Calculated properties

With r²SCAN molecular dynamics, we obtain for the recoil ejection of O from the surface of OH-bearing amorphous HfO2 with 6.7 OH per nm² (kick along the outward normal to the O atom, which has 3 O-Hf bonds to the surface and lies 3.17 Å below the highest atom, 1.19 nm² cell at 0 K, one trajectory after a recoil of 12.65 eV) (remark: a learned potential made the glass) a spin moment inside the atomic spheres of the oxygen at 43.98 fs of 1.06 μB, a spin moment inside the atomic spheres of the oxygen at 52.97 fs of 1.11 μB, a spin moment inside the atomic spheres of the oxygen at 61.97 fs of 1.17 μB, a spin moment inside the atomic spheres of the oxygen at 72.47 fs of 1.18 μB and a spin moment inside the atomic spheres of the oxygen at 82.97 fs of 1.18 μB.